First-principles data

| Formula | Space group | System | Theory | Remark | Result |
|---|---|---|---|---|---|
| AuCu6Sn5 | No. 187 | V(Sn)^{0} (site 3 of 3), supercell size: 36 atoms, reference: pure elements | AM05 | doubtful: it includes the strain energy of another functional's geometry | E_form 1.8 eV |
| ordered CaGa0.5Al0.5 | No. 63 | - | r2SCAN | - | cell length a 9.260 Å; length of lattice vector b 7.665 Å; unit-cell parameter c 5.539 Å |
| ordered Sn0.6Ge0.4Se2 | No. 2 | Sn(i)^{0}, supercell size: 30 atoms, reference: pure elements | MACE-MPA-0 (machine-learned potential) | doubtful: it includes the strain energy of another functional's geometry | E_form 0.0 eV |
| RbEuAsS3 | P21/c | - | r2SCAN | - | maximum local spin moment 6.879 μB |
| Pd2AgTe4 | No. 141 | - | LDA | - | DOS within ~0.4 eV of EF 0.574 states/eV per atom |
| IrPtCuAl | No. 216 | Au(Pt), sublattice concentration 1/8 | PBEsol | - | substitutional energy 0.8 eV |
| Cr6InSi | No. 200 | Si(In)^{0}, 32-atom host supercell | LDA | - | DOS within ~0.4 eV of EF 0.745 states/eV per atom |
| Hf2RuZn | P4/mmm | - | LDA | doubtful | Fermi-surface average of vF 3.438 10⁵ m/s |